H interstitial in a stack of monoclinic HfO2(010) between two TiN(001) electrodes with 3.7 more O per nm², separation of 2.2 Å from the electrode's top atomic plane facing interface 1, areal concentration 9.4×10¹³ cm⁻² / HSE06 (remark: one site in one model; not checked against measurements) / ΔEf at the gate-electrode Fermi level, H2 molecules as reference 0.19 eV